DFT results

compound  symmetry  theory  result
Ac3Cs3PaS8  R-3m  r2SCAN+rVV10  formation energy from the elements -2.1 eV/atom
Bi2CrS6Tl3  C2/m  r2SCAN+rVV10  E above hull 35 meV per atom; atomisation energy per atom 3.45 eV/atom; density 7.19 g/cm3; DFT+SOC formation energy -0.498 eV/atom
Ga4Mn2O9  C2/c  r2SCAN+U  Vzz at the Mn nucleus -5.61 ×10²¹ V/m²; ηQ(Mn) 0.50; modulus of the manganese nuclear quadrupole coupling e²Qq/h 44.7 MHz; highest Mn NQR frequency 12.8 MHz
CaGe4O9  C2  r2SCAN + SOC  bandgap (r2SCAN, SOC included) 3.99 eV
Ba5Nb5O14  P2/m  r2SCAN meta-GGA  Ba 5p PDOS per atom integrated over occupied states 5.9; centre of gravity of the occupied Ba 5p states with respect to the Fermi energy -13.87 eV; Nb 4d PDOS per atom integrated over occupied states 3.0; centre of gravity of the occupied Nb 4d states with respect to the Fermi energy -4.62 eV; O 2p PDOS per atom integrated over occupied states 5.0; centre of gravity of the occupied O 2p states with respect to the Fermi energy -5.68 eV
Cl6OsTl2  C2/m  r2SCAN+rVV10  mh* (∥ a) 2.8 mₑ; hole eff. mass (c direction) 4.8 mₑ; mh* (∥ b) 7.5 mₑ
F30SSr7Y6  R-3  HSE06 hybrid DFT  computed E_gap 6.8 eV
ZrTi2GaC  P4/mmm  r2SCAN meta-GGA  K0 152 GPa
OS2Ti6  C2/m  r2SCAN meta-GGA  Ti 3d PDOS per atom integrated over occupied states 3.0; centre of gravity of the occupied Ti 3d states with respect to the Fermi energy -1.85 eV; O 2p PDOS per atom integrated over occupied states 4.9; centre of gravity of the occupied O 2p states with respect to the Fermi energy -7.61 eV; S 3p PDOS per atom integrated over occupied states 4.5; centre of gravity of the occupied S 3p states with respect to the Fermi energy -6.46 eV
Cu2Sr  I41/amd  r2SCAN meta-GGA  DOS(EF) 0.41 per eV per atom
Th5Sn3  P63/mcm  r2SCAN meta-GGA  D(EF) with spin-orbit interaction 0.56 per eV per atom
Al2SrZn2  I4/mmm  r2SCAN meta-GGA  NN Zn–Al separation 2.60 angstrom; NN Sr–Al separation 3.39 angstrom